Calculated properties

orthorhombic Ba2SiO4 (space group Pnma); LDA (remark: doubtful: it includes the strain energy of another functional's geometry); ΔH$_{f}$ -3.4 eV per atom [expt.: formation enthalpy = -544.8 kcal/mol]
Al$_{3}$InAsSb$_{3}$ (space group Cm, #8); HSE06; ΔH$_{f}$ -0.3 eV per atom
Ag2CdI4 (space group P-42m); r2SCAN; ΔH$_{f}$ -0.6 eV per atom
Zr$_{3}$SSe$_{5}$ (space group P3m1, #156); r2SCAN+rVV10; ΔH$_{f}$ -1.6 eV per atom
titanium zinc indium nitride (Ti$_{4}$ZnInN$_{2}$) (space group P-6m2, #187); r2SCAN; ΔH$_{f}$ -1.2 eV per atom
zirconium iridium germanide (ZrIrGe) (space group P-6m2, #187); MACE-MPA-0 (machine-learned potential); ΔH$_{f}$ -0.8 eV per atom
Mn$_{2}$Ni$_{3}$Cu intermetallic (space group P4/mmm, #123); LDA (remark: doubtful: it includes the strain energy of another functional's geometry); ΔH$_{f}$ 0.0 eV per atom
barium tungsten aluminum oxide (Ba$_{2}$WAlO$_{6}$) (space group Fm-3m, #225); LDA; ΔH$_{f}$ -3.2 eV per atom
potassium aluminum hydride (K$_{2}$AlH$_{5}$) (space group P4/mmm, #123); RPA@r2SCAN; ΔH$_{f}$ -0.3 eV per atom
tin iridium fluoride (SnIrF$_{6}$) (space group R-3, #148); SevenNet-l3i5 (machine-learned potential); ΔH$_{f}$ -1.9 eV per atom
CoIrGe2 (space group Pmc21); HSE06; ΔH$_{f}$ -0.2 eV per atom
ScZrSi$_{2}$As$_{2}$ (space group P4mm, #99); HSE06; ΔH$_{f}$ -0.7 eV per atom
InGa4As4Sb (space group Cm); HSE06 (remark: doubtful: it includes the strain energy of another functional's geometry); ΔH$_{f}$ -0.4 eV per atom
In$_{2}$Ga$_{3}$Sb$_{2}$As$_{3}$ (space group Imm2, #44); PBEsol; ΔH$_{f}$ -0.2 eV per atom
tantalum indium fluoride (TaInF$_{6}$) (space group Fm-3m, #225); WC; ΔH$_{f}$ -2.9 eV per atom
copper scandium selenide (CuScSe$_{2}$) (space group I-42d, #122); PBEsol; ΔH$_{f}$ -0.9 eV per atom